DFT results

Task: estimate the r²SCAN result for Cu6InSn [P4/mmm].
Answer: density of states within about 0.2 eV of the Fermi level 0.277 states/eV per atom